r2SCAN meta-GGA gives LiMgF3 (R3c, No. 161) a density of 2.97 g/cm³, an energy above competing phases of 13 meV/atom and a cohesive energy of 4.74 eV/atom.

r²SCAN+rVV10 gives AgPaTe3 (Cmcm, No. 63) a density of 8.22 g/cm³.

GGA-PBEsol gives Rh6Ir3Au (P4/mmm, No. 123) a density of 16.47 g/cm³ and a states at Fermi level of 1.03 per eV per atom.

r2SCAN meta-GGA predicts that Ca3Ni8Pd (R-3m, No. 166) has a density of 6.57 g/cm³, a cohesive energy of 4.15 eV/atom and a states at Fermi level of 0.611 per eV per atom.

r²SCAN+rVV10 predicts that KH3F4 (R-3c) has a density of 2.21 g/cm³, an energy above competing phases of -5 meV/atom and a cohesive energy of 3.55 eV/atom.

r²SCAN+rVV10 gives Cs2Mo3As3 (P-6m2, No. 187) (spin-unpolarized) a density of 5.82 g/cm³, a cohesive energy of 4.03 eV/atom and a states at Fermi level of 0.355 per eV per atom.

r2SCAN meta-GGA gives Pb2BiO2(PO4) (Pnma, No. 62) a density of 7.64 g/cm³, an energy above competing phases of 27 meV/atom and a cohesive energy of 4.61 eV/atom.

GGA-PBE predicts that KTh4Si5 (Cmcm, No. 63) has a density of 7.20 g/cm³, an energy above competing phases of 73 meV/atom, a cohesive energy of 5.41 eV/atom and a states at Fermi level of 0.70 per eV per atom.